First-principles data

Q: What does r²SCAN+rVV10 give for I/Cu(111) with 1.5 I atoms nm⁻² adsorbed on the originally clean surface (surface area of 0.66 nm² per cell) (remark: from a provisional projection)?
A: The initial-state average ICOHP of the back bonds to Cu left unbroken, for surface Cu that gains 1 added I neighbours is -0.86 eV and the final-state average ICOHP of the unbroken back bonds to Cu of surface Cu atoms having 1 added I neighbours is -0.82 eV.